Simulation summary

1. Al3PSb2 [P3m1], +1.6% uniaxial strain along [0001]: r2SCAN computed band-gap energy 0.64 eV
2. AlNbO4 [Cmmm], -1.5% uniaxial strain along [100]: HSE06 computed band-gap energy 3.12 eV